Simulation summary

Sn$_4$VS$_6$Se$_4$ (P3m1); r²SCAN+D3(BJ); formation enthalpy -0.58 eV per atom
Fe$_3$ScSr$_2$O$_9$ (P$\bar{3}$m1); TM (remark: doubtful: it includes the strain energy of another functional's geometry); formation enthalpy -2.12 eV per atom
Pt$_8$Fe$_3$ (C2/m); SevenNet-l3i5 (machine-learned potential); formation enthalpy -0.14 eV per atom
AuAgCl$_4$ (C2/m); rev-vdW-DF2; formation enthalpy -0.45 eV per atom